{"compound": "tetragonal Zr3HfO8", "space_group": "P-4m2", "method": "TPSS", "computed band gap [eV]": 4.3}
{"compound": "tetragonal MgPbO2", "space_group": "P4mm", "method": "MS2", "hole mass (harmonic mean over directions) [m_e]": 0.894}
{"compound": "monoclinic NiCuSe2S2", "space_group": "P2/m", "system": "+0.5% uniaxial strain parallel to [001]", "method": "DFT-PBEsol", "volume [Å³/atom]": 17}
{"compound": "monoclinic Bi3SbTe6", "space_group": "Pm", "system": "ε_biax = +4.5% in the (001) plane", "method": "MACE-MPA-0+D3(BJ) (machine-learned potential)", "volume [Å³/atom]": 34}
{"compound": "rhombohedral BaSrTi2O6", "space_group": "R3m", "system": "ε_biax = -2% in the (0001) plane", "method": "DFT-PBEsol", "mean electron mass [m_e]": 0.62}
{"compound": "rhombohedral LiAsO2", "space_group": "R-3m", "method": "SevenNet-l3i5+D3(BJ) (machine-learned potential)", "lowest optical phonon at the zone centre (negative if imaginary) [cm⁻¹]": -266.9}
{"compound": "Si5C4Ge", "space_group": "R3m", "method": "rev-vdW-DF2", "energy of formation [eV/atom]": 0.4}
{"compound": "rhombohedral MgZnO2", "space_group": "R-3m", "system": "-2% uniaxial strain parallel to [0001]", "method": "DFT-PBEsol", "volume [Å³/atom]": 9}
{"compound": "orthorhombic CsLuTi2O6", "space_group": "Amm2", "system": "at a pressure of 1.5 GPa", "method": "mBJ", "mean electron mass [m_e]": 2.07}
{"compound": "trigonal CdHgSe2", "space_group": "P3m1", "method": "Stillinger-Weber (force field)", "volume [Å³/atom]": 28}
{"compound": "trigonal Na6S5O", "space_group": "P31m", "system": "ε_biax = -0.5% in the (0001) plane", "method": "BLYP", "computed band gap [eV]": 0.7}
{"compound": "orthorhombic TaW2", "space_group": "Fmmm", "system": "under uniaxial strain of +1.5% in the [010] direction, other dimensions fixed", "method": "PET-OMAD-S (machine-learned potential)", "energy relative to the unstrained cell [meV/atom]": 3.986, "uniaxial stress, positive in tension [GPa]": 5.219}